Computed values

formula  symmetry  system  functional  remark  result
Cu<sub>3</sub>Au  No. 221  L1₂-ordered  DFT (r2SCAN)  -  Bader charge of Cu (on the site beside 4 Au and 8 Cu) 0.19 e; Bader charge of Au (on the site beside 12 Cu) -0.57 e
ruthenium  No. 194  cleavage along a (0001) plane doped with Cu at Ru sites, Cu coverage 5.26 atoms nm⁻² or 1 per 3 primitive 1×1 cells, no net cell charge, cleavage through a 2.13 Å interlayer gap, Cu on the relaxed free surface after separation  DFT (r2SCAN)  -  Bader charge of Cu -0.01 e; shortest Cu-Ru distance 2.666 Å; height of Cu above the outermost host atom 0.11 Å
clean Cu(111)  -  surface Cu atom (bonded to 9 Cu, and to C of the adsorbate; level with the adsorbate-free surface's top heavy atom; one of 5 alike) beside the adsorbed product of the step CCTBA → CO* + C11H10Co2O5* (CCTBA dissociates at its Co-C bond), coverage = 1.14/nm2  r2SCAN on r2SCAN+rVV10 geometries  the product may have lower forms  Bader charge of Cu (ground state) 0.11 e; Bader charge of Cu (with the core hole, counting its charge) 0.57 e; range of the initial-state Cu 2p3/2 shifts over the like atoms (highest less lowest) 0.37 eV